{"compound": "Zn5HgSe3Te3", "space_group": "#156", "method": "MN12-SX", "calculated energy band gap [eV]": 1.21}
{"compound": "VMo3", "space_group": "#225", "system": "5 GPa", "method": "WC", "DOS within ~0.2 eV of EF [states/eV per atom]": 0.535, "average electron speed at the Fermi level [10⁵ m/s]": 6.471}
{"compound": "ordered W0.375Mo0.625", "space_group": "#44", "method": "r²SCAN", "mass per unit volume [g/cm³]": 13.60, "mean nearest-neighbor separation [Å]": 2.732, "lattice parameter a [Å]": 3.158, "cell length b [Å]": 4.468, "lattice constant c [Å]": 17.85, "mean W-site bond distance (CN = 14) [Å]": 2.916}
{"compound": "ScMnGa", "space_group": "P4/nmm", "method": "LDA", "magnetic moment per atom [μB/atom]": 0.58}
{"compound": "Ru2RhAl4", "space_group": "#166", "method": "PET-OMat-S (machine-learned potential)", "elastic constant C44 [GPa]": 24.18, "VRH Poisson's ratio": 0.363, "vL (polycrystal) [km s⁻¹]": 5.835, "speed of sound (shear waves, polycrystal) [km s⁻¹]": 2.704, "θD from elastic constants [K]": 367.7}
{"compound": "ordered BBr1.5I1.5", "space_group": "#6", "system": "8 GPa", "method": "rev-vdW-DF2", "volume per atom [Å³ per atom]": 24.2}
{"compound": "FePt2Zn", "space_group": "#123", "method": "r²SCAN", "DOS within ~0.2 eV of EF [states/eV per atom]": 0.402, "average electron speed at the Fermi level [10⁵ m/s]": 6.438, "spin polarization P close to the Fermi level [%]": -45.81, "maximum local spin moment [μ_B]": 3.427}
{"compound": "Mn2FeGe", "space_group": "#123", "method": "GGA-PBEsol", "magnetic moment per atom [μB/atom]": 1.45}